First-principles data

rhombohedral Mo6PbS8 (R-3, no. 148) by MS2 (remark: doubtful: it includes the strain energy of another functional's geometry) → ΔEf -0.67 eV atom⁻¹
orthorhombic TaSi2C2Sn (Imm2, no. 44) by MACE-MPA-0 (machine-learned potential) → ΔEf 0.26 eV atom⁻¹
cubic LiPd2Sn (Fm-3m, no. 225) by rev-vdW-DF2 → ΔEf -0.65 eV atom⁻¹
monoclinic FeCdSb2S2 (Pm, no. 6) by SevenNet-l3i5 (machine-learned potential) → ΔEf -0.25 eV atom⁻¹
hexagonal MoSb (P-6m2, no. 187) by DFT-r2SCAN → ΔEf 0.24 eV atom⁻¹
orthorhombic Fe4Co3Mn (Cmmm, no. 65) by DFT-PBEsol (remark: doubtful: it includes the strain energy of another functional's geometry) → ΔEf 0.04 eV atom⁻¹
YErV2O8 (I-4) by DFT-PBEsol → ΔEf -3.04 eV atom⁻¹
monoclinic silicon carbide (Cm, no. 8) by PW91 (remark: doubtful: it includes the strain energy of another functional's geometry) → ΔEf 0.45 eV atom⁻¹ [observed: SiC (cubic, beta, F-43m): formation enthalpy -65.3 kJ/mol (298.15 K)]
cubic NaAgO (P-43m, no. 215) by DFT-PBEsol → ΔEf -0.51 eV atom⁻¹
hexagonal YNbSe2Te2 (P-6m2, no. 187) by PBE+D3(BJ) → ΔEf -0.77 eV atom⁻¹
hexagonal Zn3S2Se (P6_3mc, no. 186) by DFT-PBEsol → ΔEf -0.75 eV atom⁻¹
monoclinic ordered Sc0.75Ga0.25N (P2_1/m, no. 11) by DFT-PBEsol → ΔEf -1.58 eV atom⁻¹